Computed values

Calculations on P substituting for Sb at an intrinsic stacking fault (ISF) on (111) in cubic InSb (F-43m, #216) (q = 0) with r2SCAN (VASP) yield a phosphorus Bader net charge at the nearest site to the fault plane of -0.8 e, a minimum P–In separation for the site nearest the fault plane of 2.640 Å, an off-center displacement of P at the site closest to the fault plane of 0.01 Å, a net atomic charge of P from Bader analysis, far from the fault of -0.8 e, a d_min(P–In) far from the fault of 2.638 Å and an off-center displacement of P far from the fault of 0.00 Å.
Calculations on zirconium at the indium position (Zr_In) in zinc-blende InP (F-43m, #216) (charge +1, atom: P with 1 Zr at 2.53 Å and 3 In at 2.60 Å, 2.5 Å from the defect) with r2SCAN yield a ground-state q_Bader(P) of -1.04 e and a shift in the QTAIM atomic charge of P from its value in the defect-free crystal of -0.22 e.
Calculations on a defect pair of a nitrogen interstitial defect and phosphorus at the carbon position (N_i–P_C) in 4H-SiC (P63mc, #186) (4H polytype, charge 0, on the C site with 4 Si at 1.88 to 1.90 Å, atom: P with 4 Si at 2.13 to 2.16 Å, part of the defect) with r2SCAN yield a ground-state q_Bader(P) of -2.00 e.
Calculations on a defect pair of the oxygen self-interstitial and phosphorus at the silicon position (O_i–P_Si) in alpha-quartz SiO2 (charge -1, atom: P with 5 O at 1.58 to 1.69 Å and 1 Si at 2.61 Å, part of the defect) with r2SCAN yield a ground-state q_Bader(P) of 3.72 e.
Calculations on an excess P atom in non-crystalline Ta36Si14N50 (geometry-optimized from the largest cavities, site average) with r2SCAN (remark: a learned potential made the glass) yield a q_Bader(P) at the energy minimum of -0.65 e, an atomic volume of P at its relaxed site from Bader analysis of 19.1 Å^3, a magnetic moment of P at rest of 0.0 μB and a d_NN of P at its relaxed site of 1.99 Å.
With r2SCAN, we obtain for a defect pair of phosphorus at the silicon position and carbon at the silicon position (P_Si–C_Si) in β-Si3N4 (P63/m, #176) (charge +1, atom: P with 4 N at 1.55 to 1.69 Å, part of the defect) a ground-state q_Bader(P) of 3.45 e.
Calculations on phosphorus at the gallium position (P_Ga) in zinc-blende GaAs (charge +2, atom: P with 4 As at 2.38 Å, part of the defect) with r2SCAN yield a ground-state q_Bader(P) of -0.13 e.
Calculations on O-site P at an IDB* on the (10-10) plane in hexagonal ZnO (P63mc, #186) (q = -1) with r2SCAN yield a phosphorus Bader net charge at the nearest site to the fault plane of -1.04 e, a d_NN(P), site closest to fault plane of 2.204 Å, a net atomic charge of P from Bader analysis, far from the fault of -0.99 e and a shortest bond length of P in the bulk-like region away from the fault of 2.206 Å.
Calculations on a defect pair of phosphorus at the nitrogen position and oxygen at the nitrogen position (P_N–O_N) in alpha-GaN (charge +1, atom: P with 4 Ga at 2.20 to 2.21 Å, part of the defect) with r2SCAN yield a ground-state q_Bader(P) of -1.03 e.
Calculations on P on Ru's site at the coherent twin boundary on (10-12) in Ru (P63/mmc) with r2SCAN yield a q_Bader(P), tighter site in the fault plane of -0.33 e, a d_NN(P), tighter site in the fault plane of 2.466 Å, a net atomic charge of P from Bader analysis, far from the fault of -0.38 e, a shortest bond length of P in the bulk-like region away from the fault of 2.6 Å and a ΔV_rel at a site remote from the fault plane of -1.3 Å^3.
Calculations on a P atom (bonded to 3 O) of gaseous trimethoxyphosphine (P(OMe)3) (single molecule in vacuum) with r2SCAN on r2SCAN+rVV10 geometries yield a ground-state partial charge on P from Bader analysis of 2.27 e and a final-state partial charge on P from Bader analysis, including the charge of the core hole of 2.25 e.
Calculations on oxygen at the phosphorus position (O_P) in zinc-blende GaP (charge +1, atom: P with 4 Ga at 2.30 to 2.39 Å, 4.2 Å from the defect) with r2SCAN yield a ground-state q_Bader(P) of -0.79 e and a shift in the QTAIM atomic charge of P from its value in the defect-free crystal of 0.01 e.